DFT results

crystal, space group, method, computed minimum direct band gap [eV]
ZrAgScS4, #74, DFT-HSE06, 1.393
ZnLiP, #216, PBEsol0, 3.123